First-principles data

## gaseous CHF2I, name: difluoroiodomethane
CCSD(T)//ωB97X-D3(BJ) results
remark: not checked against measurements
adiabatic EA with the anion optimized to a complex of weakly interacting fragments: 1.15 eV
anion vertical detachment energy (anion consists of loosely bound fragments): 3.39 eV

## gaseous SnH(PH3), name: hydrido(phosphine)tin
ωB97M-V//ωB97X-D3(BJ) results
remark: not checked against measurements; a ground state's spin is unsure
adiabatic EA with the anion optimized to a complex of weakly interacting fragments: 0.74 eV